First-principles data

PET-OMAD-S (machine-learned potential) run on WHfCSi in R3m, No. 160 finished: enthalpy of formation = -0.4 eV atom⁻¹
rSCAN run on ordered HfGa0.75Al0.25 in Pmmm, No. 47 (remark: doubtful: it includes the strain energy of another functional's geometry) finished: enthalpy of formation = -0.4 eV atom⁻¹
r2SCAN meta-GGA run on Ga2ZnPt in P-3m1, No. 164 finished: enthalpy of formation = -0.4 eV atom⁻¹
MS2 run on ordered Si0.5Ge0.5 in Cm, No. 8 (remark: doubtful: it includes the strain energy of another functional's geometry) finished: enthalpy of formation = 0.0 eV atom⁻¹
DFT (PBEsol) run on CoY2SrO5 in Immm, No. 71 finished: enthalpy of formation = -2.8 eV atom⁻¹
DFT-LDA run on Sc2Ge2Te5 in P3m1, P3m1 order with 36% unlike pairs (remark: doubtful: it includes the strain energy of another functional's geometry) finished: enthalpy of formation = -0.7 eV atom⁻¹
MACE-MPA-0 (machine-learned potential) run on LaGe2TaO6 in C2/m, No. 12 finished: enthalpy of formation = -2.4 eV atom⁻¹
r2SCAN meta-GGA run on AgCu2 in P-3m1 finished: enthalpy of formation = 0.1 eV atom⁻¹
DFT-LDA run on PbZnO2 in P4mm, No. 99 finished: enthalpy of formation = -1.2 eV atom⁻¹
DFT (PBE) run on SnAuAg in I4mm, No. 107 (remark: doubtful: it includes the strain energy of another functional's geometry) finished: enthalpy of formation = 0.0 eV atom⁻¹
PET-OMAD-S+D3(BJ) (machine-learned potential) run on InGaAlP3 in Cm, Cm order with 57% unlike pairs finished: enthalpy of formation = -0.3 eV atom⁻¹
DFT (PBE) run on niobium trialuminide (NbAl3) in I4/mmm, No. 139 (remark: doubtful: it includes the strain energy of another functional's geometry) finished: enthalpy of formation = -0.3 eV atom⁻¹
DFT (PBEsol) run on Al2Ni in Fm-3m, No. 225 finished: enthalpy of formation = -0.4 eV atom⁻¹
SevenNet-0 (machine-learned potential) run on palladium silicide (Pd2Si) in Pnma, No. 62 finished: enthalpy of formation = -0.7 eV atom⁻¹; vs lab value: Pd2Si (P-62m): formation enthalpy = -240 kJ/mol (298 K)
SevenNet-l3i5 (machine-learned potential) run on BP in P-6m2 (remark: doubtful: it relaxed to a cell whose proportions differ from the given one's by over 8%) finished: enthalpy of formation = 1.0 eV atom⁻¹; vs lab value: BP (cubic, F-43m): formation enthalpy = -115.5 kJ/mol (298 K)
DFT (PBEsol) run on NiCoPd2Ge2 in P-6m2, No. 187 finished: enthalpy of formation = -0.3 eV atom⁻¹
DFT-LDA run on HgPdSr2O4 in P4/mmm, No. 123 finished: enthalpy of formation = -1.9 eV atom⁻¹
DFT (PBEsol) run on NbHfEuKO6 in P4_2/mmc, No. 131 finished: enthalpy of formation = -3.0 eV atom⁻¹
DFT (PBEsol) run on ordered AlAs0.5P0.5 in R3m, No. 160 finished: enthalpy of formation = -0.5 eV atom⁻¹
PET-MAD-S 1.6 (machine-learned potential) run on ZnMg3SeTe3 in R3m, No. 160 finished: enthalpy of formation = -1.0 eV atom⁻¹
SevenNet-0 (machine-learned potential) run on ordered K0.8Li0.2F in R-3m, No. 166 finished: enthalpy of formation = -2.7 eV atom⁻¹
rVV10 run on 3R-tungsten disulphide in R3m, No. 160 finished: enthalpy of formation = -0.9 eV atom⁻¹; vs lab value: WS2 (C7, P63/mmc): formation enthalpy = -259.4 kJ/mol (298.15 K)
r2SCAN meta-GGA run on MgHg3Te4 in Pm finished: enthalpy of formation = -0.4 eV atom⁻¹
DFT (PBE) run on Ni5NbTa2Ti2 in P4/mmm, No. 123 (remark: doubtful: it includes the strain energy of another functional's geometry) finished: enthalpy of formation = -0.2 eV atom⁻¹